compound & functional & remark & result \\
\hline
In0.1875Al0.8125As0.875Sb0.125/In0.5Al0.3125Ga0.1875As heterojunction grown on InP(001) & HSE06 with spin–orbit coupling & - & electron barrier from the first layer into the second -0.512 eV; hole barrier from the first layer into the second -0.052 eV; computed first layer's gap 1.677 eV; computed second layer's gap 1.114 eV \\
Al0.0625Ga0.9375As0.4375Sb0.5625/In0.375Ga0.625As0.5625Sb0.4375 heterojunction grown on InP(001) & HSE06 with spin–orbit coupling & - & electron barrier from the first layer into the second -0.290 eV; hole barrier from the first layer into the second -0.064 eV; computed first layer's gap 0.777 eV; computed second layer's gap 0.423 eV \\
β-AlGaO3/β-Al0.75Ga1.25O3 heterojunction grown on β-Ga2O3(−201) & a dielectric-dependent hybrid with spin–orbit coupling & - & electron barrier from the first layer into the second -0.260 eV; computed first layer's gap 6.054 eV; computed second layer's gap 5.731 eV \\
InP/In0.5625Al0.4375As0.8125P0.1875 on InP(001) & HSE06 with spin–orbit coupling & - & electron barrier from the first layer into the second 0.219 eV; hole barrier from the first layer into the second -0.154 eV; computed first layer's gap 1.384 eV; computed second layer's gap 1.449 eV \\
β-In0.25Ga1.75O3/β-AlGaO3 on β-Ga2O3(−201) & a dielectric-dependent hybrid with spin–orbit coupling & - & electron barrier from the first layer into the second 0.885 eV; computed first layer's gap 4.871 eV; computed second layer's gap 6.054 eV \\
PbGeO3/CaTiO3 heterojunction grown on CaTiO3(001) & a dielectric-dependent hybrid with spin–orbit coupling & this method failed a lab check: barrier for electrons & electron barrier from the first layer into the second 2.226 eV \\
Si0.40625Ge0.59375/Ge on Ge(110) & HSE06 with spin–orbit coupling & - & electron barrier from the first layer into the second 0.080 eV; hole barrier from the first layer into the second -0.262 eV; computed first layer's gap 0.899 eV; computed second layer's gap 0.716 eV \\
CaSn0.25Ti0.75O3/Sr0.5Pb0.5Hf0.25Ti0.75O3 heterojunction grown on CaSn0.25Ti0.75O3(001) & a dielectric-dependent hybrid with spin–orbit coupling & this method failed a lab check: barrier for electrons & electron barrier from the first layer into the second -0.215 eV \\
Zn0.5625Cd0.4375Se/CdSe heterojunction grown on MgS0.0625Se0.9375(001) & HSE06 with spin–orbit coupling & - & electron barrier from the first layer into the second -0.382 eV; hole barrier from the first layer into the second -0.045 eV; computed first layer's gap 1.747 eV; computed second layer's gap 1.320 eV \\
Ge/In0.125Al0.875As on Ge(110) & HSE06 with spin–orbit coupling & this method failed a lab check: barrier for electrons & electron barrier from the first layer into the second 0.037 eV \\
Al0.3125Ga0.6875Sb/AlP0.0625Sb0.9375 heterojunction grown on GaSb(001) & HSE06 with spin–orbit coupling & - & electron barrier from the first layer into the second 0.147 eV; hole barrier from the first layer into the second 0.360 eV; computed first layer's gap 0.984 eV; computed second layer's gap 1.491 eV \\
Al0.5625Ga0.4375As/Si0.0625Ge0.875Sn0.0625 heterojunction grown on Ge(110) & HSE06 with spin–orbit coupling & this method failed a lab check: barrier for electrons & electron barrier from the first layer into the second -0.329 eV \\
In0.5Al0.5As/In0.25Al0.1875Ga0.5625As heterojunction grown on InP(001) & HSE06 with spin–orbit coupling & - & electron barrier from the first layer into the second -0.244 eV; hole barrier from the first layer into the second -0.268 eV; computed first layer's gap 1.429 eV; computed second layer's gap 0.917 eV \\
In0.1875Ga0.8125N/In0.0625Al0.9375N on GaN(0001) & HSE06 with spin–orbit coupling & - & electron barrier from the first layer into the second 1.543 eV; computed first layer's gap 2.385 eV; computed second layer's gap 4.718 eV \\
InAs0.625Sb0.375/In0.1875Al0.3125Ga0.5Sb heterojunction grown on InAs0.625Sb0.375(001) & HSE06 with spin–orbit coupling & a layer has next to no gap & electron barrier from the first layer into the second 0.915 eV; hole barrier from the first layer into the second -0.161 eV; computed first layer's gap 0.005 eV; computed second layer's gap 0.758 eV \\
ZnSe/Zn0.875Cd0.125Se heterojunction grown on GaAs(001) & HSE06 with spin–orbit coupling & - & electron barrier from the first layer into the second -0.139 eV; hole barrier from the first layer into the second -0.040 eV; computed first layer's gap 2.318 eV; computed second layer's gap 2.139 eV \\
K0.5Na0.5Ta0.25Nb0.75O3/SrSnO3 heterojunction grown on SrSnO3(001) & a dielectric-dependent hybrid with spin–orbit coupling & this method failed a lab check: barrier for electrons & electron barrier from the first layer into the second 0.540 eV \\
Zn0.5625Cd0.4375S0.5625Te0.4375/Hg0.1875Cd0.8125S on InP(110) & HSE06 with spin–orbit coupling & - & electron barrier from the first layer into the second -0.608 eV; hole barrier from the first layer into the second 0.680 eV; computed first layer's gap 1.652 eV; computed second layer's gap 1.725 eV \\
Al0.125Ga0.875As/Ge heterojunction grown on GaAs(110) & HSE06 with spin–orbit coupling & this method failed a lab check: barrier for electrons & electron barrier from the first layer into the second -0.055 eV \\
Ge/Si0.28125Ge0.625Sn0.09375 heterojunction grown on Ge(001) & HSE06 with spin–orbit coupling & - & electron barrier from the first layer into the second 0.040 eV; hole barrier from the first layer into the second 0.088 eV; computed first layer's gap 0.716 eV; computed second layer's gap 0.843 eV \\
LaScO3/La0.5Y0.5In0.25Lu0.75O3 heterojunction grown on La0.5Y0.5In0.25Lu0.75O3(001) & a dielectric-dependent hybrid with spin–orbit coupling & this method failed a lab check: barrier for electrons & electron barrier from the first layer into the second 0.053 eV \\
Ba0.5Sr0.5Hf0.25Sn0.75O3/Ba0.5Sr0.5Zr0.25Ti0.75O3 heterojunction grown on KTaO3(001) & a dielectric-dependent hybrid with spin–orbit coupling & this method failed a lab check: barrier for electrons & electron barrier from the first layer into the second -1.007 eV \\
β-Al1.5Ga0.5O3/β-Al0.75Ga1.25O3 heterojunction grown on β-Al0.75Ga1.25O3(010) & a dielectric-dependent hybrid with spin–orbit coupling & - & electron barrier from the first layer into the second -0.731 eV; computed first layer's gap 6.861 eV; computed second layer's gap 5.973 eV \\
In0.0625Al0.9375N/In0.0625Al0.8125Ga0.125N on AlN(10−10) & HSE06 with spin–orbit coupling & - & electron barrier from the first layer into the second -0.157 eV; computed first layer's gap 5.039 eV; computed second layer's gap 4.777 eV \\
GaAs/ZnSe0.75Te0.25 heterojunction grown on GaAs(110) & HSE06 with spin–orbit coupling & this method failed a lab check: barrier for electrons & electron barrier from the first layer into the second 0.168 eV \\
Ca0.5Pb0.5SnO3/SrSnO3 on Ca0.5Pb0.5SnO3(001) & a dielectric-dependent hybrid with spin–orbit coupling & this method failed a lab check: barrier for electrons & electron barrier from the first layer into the second -0.307 eV \\
Al0.5Ga0.5P/Al0.9375Ga0.0625As heterojunction grown on GaAs0.1875P0.8125(001) & HSE06 with spin–orbit coupling & - & electron barrier from the first layer into the second -0.094 eV; hole barrier from the first layer into the second -0.398 eV; computed first layer's gap 2.182 eV; computed second layer's gap 1.690 eV \\
Si0.8125Ge0.15625Sn0.03125/Si0.5Ge0.5 heterojunction grown on Si0.75Ge0.25(001) & HSE06 with spin–orbit coupling & - & electron barrier from the first layer into the second 0.141 eV; hole barrier from the first layer into the second -0.219 eV; computed first layer's gap 0.980 eV; computed second layer's gap 0.902 eV \\
In0.625Ga0.375As0.25P0.75/In0.5Ga0.5As0.875Sb0.125 on InP(001) & HSE06 with spin–orbit coupling & - & electron barrier from the first layer into the second -0.294 eV; hole barrier from the first layer into the second -0.388 eV; computed first layer's gap 1.140 eV; computed second layer's gap 0.458 eV \\
Ge/Si0.3125Ge0.6875 heterojunction grown on Ge(001) & HSE06 with spin–orbit coupling & - & electron barrier from the first layer into the second -0.151 eV; hole barrier from the first layer into the second 0.189 eV; computed first layer's gap 0.716 eV; computed second layer's gap 0.753 eV \\
In0.3125Ga0.6875P0.875Sb0.125/Al0.875Ga0.125As0.75P0.25 heterojunction grown on GaAs(001) & HSE06 with spin–orbit coupling & - & electron barrier from the first layer into the second -0.144 eV; hole barrier from the first layer into the second 0.463 eV; computed first layer's gap 1.612 eV; computed second layer's gap 1.932 eV \\
AlAs0.3125Sb0.6875/In0.375Ga0.625As heterojunction grown on InP(001) & HSE06 with spin–orbit coupling & - & electron barrier from the first layer into the second -0.859 eV; hole barrier from the first layer into the second 0.137 eV; computed first layer's gap 1.324 eV; computed second layer's gap 0.602 eV \\